[r2SCAN] PbSnRh (space group No. 32), 2/2 SL: volume = 21.9 Å³ per atom